Calculated properties

Crystal	Case	Functional	Remark	Harmonic wavenumber [cm-1]
α-cristobalite SiO2(101) with 4.9 single silanols per nm²	band of the O-C stretch of CH bonded to two C and O (mixed with the rock of CH3 bonded to C; the higher in wavenumber of 2 such; one mode per cell) at the reacting site after the step O-SiMe3* + [AlMe2(OiPr)]2 → O-Al2Me3(OiPr)2* + SiMe4 (earlier: SiMe3(NMe2) binds at O-H and loses NMe2 as HNMe2), 1.6 nm² cell	rev-vdW-DF2	such values missed their lab check in r2SCAN+rVV10; the product may have lower forms	980